Computed values

DFT (r2SCAN) predicts that the Hf5Sn3 (11-20) surface (space group P63/mcm) has a surface energy of 1.64 J/m².

DFT (r2SCAN) gives Ac2Hg5 (space group Ibam) a magnetic moment per atom of 0.00 μ_B/atom.